Simulation summary

Q: What does r2SCAN give for In2BP2As(100) surface [I-4m2] (3.8 Å thick film) (remark: doubtful: it includes the strain energy of another functional's geometry)?
A: The E_surf is 0.41 J/m2.

Task: estimate the PBE result for Mg2Sn2As3(11-20) surface [R3m] (8.1 Å thick film).
Answer: E_surf 0.29 J/m2

Task: estimate the PBEsol result for fcc nickel(110) surface (11.2 Å thick film) (remark: doubtful: it includes the strain energy of another functional's geometry).
Answer: E_surf 3.14 J/m2
Experiment gives Ni (fcc, Fm-3m) a mean surface energy of 1.8 J/m².

Q: What does PBE give for cubic scandium(III) nitride(001) surface (6.8 Å thick film)?
A: The E_surf is 1.19 J/m2.

Task: estimate the PBEsol result for the (001) facet of palladium monosilicide (PdSi) [P4/nmm] (15.1 Å thick film) (remark: doubtful: it includes the strain energy of another functional's geometry).
Answer: E_surf 1.21 J/m2

Q: What does PBE give for the (11-20) facet of dicesium oxide (Cs2O) [R-3m] (10.7 Å thick film)?
A: The E_surf is 0.15 J/m2.

Q: What does PET-OMat-S (machine-learned potential) give for AgInSn(11-20) surface [P3m1] (6.7 Å thick film)?
A: The E_surf is 0.32 J/m2.

Task: estimate the PET-OMAD-S (machine-learned potential) result for the (11-20) surface of InGaAlN3 [P3m1] (6.6 Å film).
Answer: E_surf 1.60 J/m2

Task: estimate the MACE-MPA-0 (machine-learned potential) result for IrNiSi2(110) surface [Pmm2] (6.7 Å thick film).
Answer: E_surf 1.17 J/m2

Task: estimate the SevenNet-0+D3(BJ) (machine-learned potential) result for the (010) facet of hafnium zirconate (HfZrO4) [P2_1/c] (9.7 Å thick film).
Answer: E_surf 1.48 J/m2

Task: estimate the PET-MAD-S 1.6 (machine-learned potential) result for HfZr2N3(110) surface [I4/mmm] (4.5 Å thick film).
Answer: E_surf 1.59 J/m2

Q: What does PBEsol give for tetragonal lanthanum orthovanadate(110) surface (5.3 Å thick film)?
A: The E_surf is 0.65 J/m2.

Q: What does PBEsol give for the (010) surface of GaAlAs2 [Cm] (6.0 Å film)?
A: The E_surf is 0.79 J/m2.

Q: What does PBE give for the (11-20) surface of TaWN2 [P-6m2] (7.2 Å film) (remark: doubtful: it includes the strain energy of another functional's geometry)?
A: The E_surf is 2.30 J/m2.

Task: estimate the PBE result for the (11-20) surface of TaC [P63mc] (8.6 Å film).
Answer: E_surf 2.18 J/m2
Experiment gives TaC (phase not stated) a mean surface energy of 1.29 J/m² (1373 K).

Q: What does PBE give for MoGeSi(110) surface [I4mm] (4.6 Å thick film)?
A: The E_surf is 1.81 J/m2.

Q: What does LDA give for TiWGe2Si2(110) surface [F222] (8.2 Å thick film) (remark: doubtful: it includes the strain energy of another functional's geometry)?
A: The E_surf is 2.28 J/m2.

Task: estimate the PBE result for L12 Cu3Au(111) surface (8.8 Å thick film).
Answer: E_surf 1.06 J/m2

Q: What does PBE give for CoCuAl(110) surface [F-43m] (7.8 Å thick film)?
A: The E_surf is 0.92 J/m2.

Task: estimate the SevenNet-l3i5 (machine-learned potential) result for the (001) facet of scheelite-type strontium molybdate(VI) [I4_1/a] (9.1 Å thick film).
Answer: E_surf 0.39 J/m2

Task: estimate the PBEsol result for the (001) surface of CoAs2 [P21/c] (10.6 Å film).
Answer: E_surf 1.21 J/m2

Q: What does PBE give for In2GaSb2As(010) surface [Cm] (6.7 Å thick film)?
A: The E_surf is 0.42 J/m2.

Task: estimate the r²SCAN+SOC result for HfZrN(100) surface [Pmn2_1] (8.2 Å thick film) (remark: doubtful: it includes the strain energy of another functional's geometry).
Answer: E_surf 2.44 J/m2

Q: What does PET-OMat-S (machine-learned potential) give for the (100) surface of Si2CGe [Pmn21] (5.1 Å film)?
A: The E_surf is 1.19 J/m2.